With LAK ΔSCF on r²SCAN geometries, we obtain for an O atom (neighbours Zn at 2.10 Å (which has 4 O), In at 2.11 Å (4 O), In at 2.28 Å (5 O), In at 2.42 Å (5 O); 2.45 Å from the defect) at an O vacancy (charge 0; the missing O was bonded to 3 In; nearest metals In at 1.7 Å, In at 1.8 Å, In at 2.1 Å, Zn at 3.1 Å and In at 3.2 Å) in amorphous InGaZnO₄ (remark: not checked against measurements; a learned potential made the glass) an O 1s XPS binding energy shift vs. the mean over O atoms in the defect-free film of -0.87 eV.